* (100)-oriented ScY2Ge2 surface (space group P4/mbm, #127), 10.9 Å thick: PET-OMAD-S (machine-learned potential) surface energy 1.45 J/m^2
* (010)-oriented Pt4Ca3Si2 surface (space group C2/m, #12), 8.5 Å thick: r²SCAN+SOC theoretical band-gap energy 0.00 eV
* (001)-oriented ZrHfN2 surface (space group Pmmn, #59), 16.3 Å thick: r²SCAN+D3(BJ) WF 3.65 eV
* GaMo2C (space group R3m, #160): r²SCAN+D3(BJ) DOS near EF (about ±0.4 eV) 0.513 states/eV per atom